| crystal | symmetry | case | method | result |
|---|---|---|---|---|
| (110) orthorhombic CaCuO2 surface | Cmmm | 18.9 Å slab | r²SCAN | ⟨dNN⟩ 1.983 Å; slab thickness between the outermost nuclei 18.01 Å; minimum interatomic distance 1.753 Å |
| NaHgF3 | R3c | - | PET-MAD-S 1.6 (machine-learned potential) | c44 15.01 GPa; ν (Hill average) 0.357; longitudinal wave speed cL in a polycrystal 3.051 km s⁻¹; transverse sound velocity vt of the polycrystalline aggregate 1.440 km s⁻¹; Debye characteristic temperature from elastic data 197.3 K |